Calculated properties

formula	system	theory	remark	NQCC C_Q for ¹⁷O [MHz]
low-density amorphous InGaZnO$_{4}$ (5.24 g/cm³)	O atom (bonded to 2 In and 1 Zn at 1.88 to 2.08 Å), quenched, defect-free, sample ID 8	LAK on r²SCAN geometries	such values missed their lab check; a learned potential made the glass	4.93